compound, case, method, remark, result
"loss of one H atom from adsorbed C₂H₄ to the Rh(111) surface, leaving CH₂CH* and H*", -, RPBE//rev-vdW-DF2, -, "E_TS − E_IS, with the adsorbed reactant as initial state 0.62 eV; E_a,app (from the gas-phase reactant) 0.10 eV"
decomposition of adsorbed RuO(CH₂CHCHCH₂) to adsorbed RuO and adsorbed CH₂CHCHCH₂ on the Ru(10-11) surface, -, rev-vdW-DF2, this method missed its lab check, "E_TS − E_IS, with the adsorbed reactant as initial state 0.86 eV"
the reaction Al(CH3CH(CH2)CH3)F2* → Al(CH3CH(CH2)CH3)F* + F* on Al-terminated RuAl(100), -, RPBE//rev-vdW-DF2, -, "E_TS − E_IS, with the adsorbed reactant as initial state 0.94 eV; E_a,app (from the gas-phase reactant) -0.67 eV"
reaction Ir(hfac)(CO)* → Ir(hfac)* + CO* on Ir(111), hfac: hexafluoroacetylacetonate, RPBE//rev-vdW-DF2, the top lies below the separated reactants or products, "E_TS − E_IS, with the adsorbed reactant as initial state -0.59 eV"
the reaction Al(CH3)2Br* → Al(CH3)2* + Br* on Al-terminated γ-TiAl(110), -, optB88-vdW//rev-vdW-DF2, the same calculation in rev-vdW-DF2 missed its lab check; the top lies below the separated reactants or products, "E_TS − E_IS, with the adsorbed reactant as initial state 0.10 eV; E_a,app (from the gas-phase reactant) -1.22 eV"
"loss of one H atom from adsorbed HCOOH to the Mo(110) surface, leaving HCOO* and H*", -, rev-vdW-DF2, this method missed its lab check, "E_TS − E_IS, with the adsorbed reactant as initial state 0.60 eV; E_a,app (from the gas-phase reactant) -1.09 eV"
"loss of one H atom from adsorbed CH₃CCH to the Ni(111) surface, leaving CH₃CC* and H*", -, optB88-vdW//rev-vdW-DF2, the same calculation in rev-vdW-DF2 missed its lab check, "E_TS − E_IS, with the adsorbed reactant as initial state 1.08 eV; E_a,app (from the gas-phase reactant) -1.47 eV"
dissociation of CH₂C(C)N* into CH₂CC* and N* on Si-terminated hexagonal MoSi₂(10-11), -, rev-vdW-DF2, this method missed its lab check, "E_TS − E_IS, with the adsorbed reactant as initial state 1.50 eV"
the reaction OSiO* → SiO* + O* on Si-terminated TaSi2(10-12), -, r2SCAN+rVV10//rev-vdW-DF2, the same calculation in rev-vdW-DF2 missed its lab check, "E_TS − E_IS, with the adsorbed reactant as initial state 0.52 eV"
elementary step *Al(CH₃CH(CH₂)CH₃)Br → *Al(CH₃CH(CH₂)CH₃) + *Br on the Al termination of Al₃Ti(110), -, rev-vdW-DF2, this method missed its lab check; the top lies below the separated reactants or products, "E_TS − E_IS, with the adsorbed reactant as initial state 0.15 eV"
CH₃C(C)N(a) → CH₂C(C)N(a) + H(a) on the Al-terminated (110) face of Al₃Ta, -, RPBE//rev-vdW-DF2, -, "E_TS − E_IS, with the adsorbed reactant as initial state 1.63 eV"
"cleavage of adsorbed SiI₂N(C(CH₃)(NCH₃))(CH₃) into surface-bound N,N'-dimethylacetamidinate and SiI₂ on the silicon-terminated (011) face of MnP-type RhSi (axes chosen so that b < a < c)", "Me-amd: N,N'-dimethylacetamidinate", r2SCAN+rVV10//rev-vdW-DF2, the same calculation in rev-vdW-DF2 missed its lab check, "E_TS − E_IS, with the adsorbed reactant as initial state 0.69 eV"
Hf(NH₃)(ads) → Hf(ads) + NH₃(ads) on HfN(100) with mixed Hf/N termination, -, rev-vdW-DF2, this method missed its lab check; the program warned about an electronic state, "E_TS − E_IS, with the adsorbed reactant as initial state 0.54 eV"
"TaN(10-11) surface reaction Ta(NH₃)I₅* → Ta(NH₃)I₄* + I* (ε phase, N-terminated slab)", -, RPBE//rev-vdW-DF2, the top lies below the separated reactants or products, "E_TS − E_IS, with the adsorbed reactant as initial state -0.01 eV"
"CH₃NH(ads) → CH₃N(ads) + H(ads) on C54-TiSi₂(131) (Si/Ti termination, a < b < c)", -, optB88-vdW//rev-vdW-DF2, the same calculation in rev-vdW-DF2 missed its lab check, "E_TS − E_IS, with the adsorbed reactant as initial state 1.08 eV"
the reaction CH2NH2* → CH2* + NH2* on Si-terminated Mo3Si(110), -, r2SCAN+rVV10//rev-vdW-DF2, the same calculation in rev-vdW-DF2 missed its lab check, "E_TS − E_IS, with the adsorbed reactant as initial state 1.32 eV"